r2SCAN predicts that F-decorated O vacancy near the interface of amorphous Al₂O₃ on amorphous SiO₂ (at a depth of 0.5 Å in amorphous Al₂O₃ from interface 2) (remark: one site in one model; not checked against measurements) has a detachment energy of fluorine as a free atom, with the charge state staying at 0 of 5.25 eV and an energy gain on capture of a free F atom (positive if bound), Fermi level at the a-Al₂O₃ conduction band minimum of 6.36 eV.
r2SCAN gives F-decorated O vacancy near the interface of amorphous La₂O₃ on amorphous SiO₂ (at a depth of 2.4 Å in amorphous La₂O₃ from interface 1) (remark: one site in one model; a lower structure may be missing; not checked against measurements) an Eb(F) at EF = EV of a-La₂O₃ (vs. free F atom, Eb > 0 means bound) of 4.62 eV and an energy required to remove the F atom to a free atom, with the Fermi level at midgap of amorphous La₂O₃ of 6.49 eV.
HISS predicts that F-decorated O vacancy near the interface of amorphous ZrO₂ on amorphous Al₂O₃ (at a depth of 0.1 Å in amorphous Al₂O₃ from interface 1) (remark: one site in one model; not checked against measurements) has a detachment energy of fluorine as a free atom, with the charge state staying at +1 of 7.31 eV, a detachment energy of fluorine as a free atom, with the charge state staying at 0 of 6.21 eV, a detachment energy of fluorine as a free atom, with the charge state staying at -1 of 5.60 eV and an energy gain on capture of a free F atom (positive if bound), Fermi level at the a-ZrO₂ conduction band minimum of 5.64 eV.
HISS gives an O vacancy–F complex in the interface region of Al₂O₃ on the In-terminated (001) surface of InAs (0.4 Å into the amorphous Al2O3 from interface 1, the upper cation-terminated (001) face of InAs against Al2O3) (remark: one site in one model; includes a wider rearrangement of the stack; not checked against measurements) a detachment energy of fluorine as a free atom, with the charge state staying at +1 of 6.26 eV.
r2SCAN gives an N dangling bond (backed by two Si and one Ga) with added F near the interface of Si3N4 on the polar faces of GaN (1.4 Å into the amorphous Si3N4 from interface 1, the Ga face, (0001), of GaN against Si3N4) (remark: one site in one model; the carrier is trapped on other atoms nearby; the site was built around H, so may be tight; a lower structure may be missing; not checked against measurements) a detachment energy of fluorine as a free atom, with the charge state staying at 0 of 1.61 eV and a F binding energy Eb (free-atom reference, EF at the GaN VBM, positive = bound) of 1.61 eV.
HSE06+D3(BJ) predicts that an S vacancy plus F close to the interface between amorphous HfO₂ and a WS₂ monolayer (1.5 Å from interface 1 in monolayer WS₂) (remark: one site in one model; not checked against measurements) has a detachment energy of fluorine as a free atom, with the charge state staying at 0 of 4.02 eV, a detachment energy of fluorine as a free atom, with the charge state staying at -1 of 3.75 eV, an energy released on binding a free F atom, Fermi level at the valence band maximum of monolayer WS₂ of 5.19 eV and a binding energy of F relative to the free atom (positive = bound), Fermi energy at the gap centre of monolayer WS₂ of 4.16 eV.